DFT results

Task: estimate the r²SCAN result for WO3 (P63cm).
Answer: NN W–O separation 1.78 angstrom

Task: estimate the r²SCAN result for CdPuPN (R-3m).
Answer: D(EF) with spin-orbit interaction 0.15 per eV per atom

Q: What does r2SCAN+U give for CaTiVP3O12 (Cc)?
A: The μ0M is 0.10 T.

Q: What does r²SCAN give for CuNi2Mn (P4/mmm)?
A: The width of the hyperbolic region is 0.00 eV and the ⟨ε2^inter⟩ (800–2500 nm) is 23.

Task: estimate the r²SCAN result for IrLu2Li (Fm-3m).
Answer: plasma frequency ωp 4.37 eV, rms Fermi velocity ⟨v_F²⟩^(1/2) 5.72 ×10⁵ m/s and ρ0λ product 14.8 ×10⁻¹⁶ Ω m²

Q: What does r2SCAN+rVV10 shifted to the HSE06 gap give for BiLi2RbI6 (R-3)?
A: The refractive index perpendicular to the c axis at 589 nm is 2.26 and the index of refraction for c-polarized light (589 nm) is 2.16.

Q: What does r2SCAN+rVV10 give for C6H4N2S3 (Cc)?
A: The hole effective mass along b is 5.6 m_e, the hole effective mass mh* at 15° from the (100) normal is 11 m_e and the effective mass of holes at 15° to the c-axis is 22 m_e.

Task: estimate the r2SCAN+rVV10 result for C15H15NO8 (P-1).
Answer: Bader partial charge averaged over C sites 0.40 e, Bader partial charge averaged over H sites 0.12 e, Bader partial charge averaged over O sites -1.01 e and Bader partial charge averaged over N sites 0.35 e

Task: estimate the r2SCAN+U result for MnV3P4O16 (Pm).
Answer: compression modulus 65 GPa

Q: What does r²SCAN give for PbNaF5 (C2/c)?
A: The mean Bader basin volume V_Bader of Na is 8.7 Å3, the mean Bader basin volume V_Bader of Pb is 13.3 Å3 and the mean Bader basin volume V_Bader of F is 18.0 Å3.

Q: What does HSE give for C14H17N3O4S (P-1)?
A: The calculated energy band gap is 2.8 eV.

Q: What does HSE give for ScPdBiSe3 (P21/m)?
A: The calculated energy band gap is 0.5 eV.